First-principles data

We ran LAK on r²SCAN geometries on an O atom (bonded to 3 In; 3.07 Å from the defect) at an O vacancy (charge +2; the missing O was bonded to 2 In and 2 Zn; nearest metals In at 2.0 Å, Zn at 2.5 Å, In at 2.6 Å, Zn at 3.1 Å and Zn at 3.3 Å) in amorphous InGaZnO4 of low density (5.53 g/cm³) (remark: such values missed their lab check; a learned potential made the glass; includes a lasting rearrangement of the glass) and found that its electric quadrupole coupling constant C_Q of the O-17 nucleus is 4.51 MHz.
When an O atom (bonded to 2 In and 2 Zn; 3.82 Å from the defect) at interstitial H (charge -1; as a hydroxyl; nearest metals Zn at 2.3 Å, Zn at 2.4 Å, In at 2.7 Å, Zn at 2.7 Å and Zn at 2.8 Å) in amorphous In-Zn-O with In:Zn = 1:3 is calculated with r2SCAN (remark: such values missed their lab check; a learned potential made the glass; it may ionize in a larger cell; metals trap two of the electrons, and in HSE06 such forms are almost never as stable as charge +1; the sign means little, as η is near 1), the electric quadrupole coupling constant C_Q of the O-17 nucleus is -1.80 MHz and the asymmetry parameter η of the electric field gradient tensor is 0.91.
When an O atom (bonded to 3 In; 2.88 Å from the defect) at an O vacancy (charge 0; the missing O was bonded to 2 In, 1 Ga and 1 Zn; nearest metals Ga at 1.5 Å, In at 1.9 Å, Zn at 2.0 Å, In at 2.6 Å and Ga at 3.0 Å) in In-Ga-Zn oxide (amorphous, 3:1:2 metal atomic ratio) is calculated with r2SCAN (remark: such values missed their lab check; a learned potential made the glass), the electric quadrupole coupling constant C_Q of the O-17 nucleus is 3.48 MHz and the asymmetry parameter η of the electric field gradient tensor is 0.86.
When an O atom (bonded to 3 Ga at 1.81 to 1.88 Å) in amorphous Ga2O3 (defect-free, quenched sample 1) is calculated with r2SCAN (remark: such values missed their lab check; a learned potential made the glass), the electric quadrupole coupling constant C_Q of the O-17 nucleus is 5.07 MHz and the asymmetry parameter η of the electric field gradient tensor is 0.46.
We ran r2SCAN on an O atom (bonded to 3 In and 1 Ga; 3.15 Å from the defect) at interstitial H (charge +1; as a hydroxyl; nearest metals Ga at 2.4 Å, In at 2.4 Å, Ga at 2.6 Å, Ga at 2.6 Å and In at 2.8 Å) in amorphous In-Ga-O with In:Ga = 2:1 (remark: such values missed their lab check; a learned potential made the glass; includes a lasting rearrangement of the glass) and found that its electric quadrupole coupling constant C_Q of the O-17 nucleus is -3.35 MHz and its asymmetry parameter η of the electric field gradient tensor is 0.87.
When an O atom (bonded to 4 In; 2.82 Å from the defect) at an O vacancy holding two H (charge 0; as two H on metals; the missing O was bonded to 2 In and 2 Zn; nearest metals Zn at 2.0 Å, In at 2.1 Å, In at 2.2 Å, Zn at 2.5 Å and Zn at 3.4 Å) in In-Ga-Zn oxide (amorphous, 2:1:1 metal atomic ratio) is calculated with LAK on r²SCAN geometries (remark: such values missed their lab check; a learned potential made the glass), the electric quadrupole coupling constant C_Q of the O-17 nucleus is 2.17 MHz.
When an O atom (bonded to 2 In and 2 Zn; 3.38 Å from the defect) at an O vacancy (charge +2; the missing O was bonded to 2 In and 1 Ga; nearest metals Ga at 2.0 Å, In at 2.0 Å, In at 2.9 Å, In at 3.4 Å and Ga at 3.5 Å) in In-Ga-Zn oxide (amorphous, 1:2:1 metal atomic ratio) is calculated with HSE06 on r²SCAN geometries (remark: such values missed their lab check; a learned potential made the glass; includes a lasting rearrangement of the glass), the electric quadrupole coupling constant C_Q of the O-17 nucleus is -2.67 MHz.
When an O atom (bonded to 1 In and 2 Zn; to 1 In and 3 Zn without the defect; 3.22 Å from the defect) at an O vacancy holding one H (charge -1; as H on metal; the missing O was bonded to 1 Ga and 2 Zn; nearest metals In at 1.6 Å, In at 1.8 Å, Zn at 1.9 Å, Zn at 3.5 Å and In at 3.6 Å) in In-Ga-Zn oxide (amorphous, 5:1:3 metal atomic ratio) is calculated with r2SCAN (remark: such values missed their lab check; a learned potential made the glass; it may ionize in a larger cell; metals trap two of the electrons, and in HSE06 such forms are almost never as stable as charge +1; the sign means little, as η is near 1), the electric quadrupole coupling constant C_Q of the O-17 nucleus is 4.41 MHz and the asymmetry parameter η of the electric field gradient tensor is 0.95.